Eu2ZnSb2 [Pmmn] by r²SCAN → maximum on-site magnetic moment 6.87 μB, magnetisation μ_0M 1.09 T, unsigned degree of spin polarisation at E_F 95 %, energy by which FM order is favored over the best competing order 9 meV per magnetic atom
NaY(CO3)2 [R-3] by HSE06 → magnetization M 0.00 μB per atom
CoICl [I2_12_12_1] by r²SCAN → maximum on-site magnetic moment 2.40 μB, magnetisation μ_0M 0.00 T, energy by which FM order is favored over the best competing order -37 meV per magnetic atom
Eu8Cl15F [Pm] by r²SCAN+rVV10 → cell volume per atom 23.8 A^3/atom
ZrTi2BeN [Cmcm] by r²SCAN → bulk modulus B_0 151 GPa
LiGdTi2O6 [P2_1/m] by r²SCAN+U → cell volume per atom 10.8 A^3/atom
PdO2 [Pnnm] by PBE → density 7.09 g/cm3, E_hull (compound itself excluded from the hull) 28 meV/atom, cohesive energy 3.66 eV atom⁻¹; vs expt.: PdO2 (rutile, P42/mnm): density = 7.44 g/cm³ (powder, pycnometric)
KRh2O4 [Pm] by r²SCAN → maximum on-site magnetic moment 0.08 μB, magnetisation μ_0M 0.00 T, unsigned degree of spin polarisation at E_F 0.0 %, energy by which FM order is favored over the best competing order 0.0 meV per magnetic atom
KU2O6 [I4/mmm] by r²SCAN+U → formation enthalpy -3.17 eV atom⁻¹
LiAgZnF6 [P-31c] by r²SCAN → maximum on-site magnetic moment 0.94 μB, magnetisation μ_0M 0.00 T, energy by which FM order is favored over the best competing order -21.4 meV per magnetic atom
CaCu6O8 [Pm-3] by r²SCAN (remark: the magnetic order is undecided) → magnetization M 0.00 μB per atom
RbNa3Pd2C4 [P2_1/m] by r²SCAN+rVV10 → magnetization M 0.00 μB per atom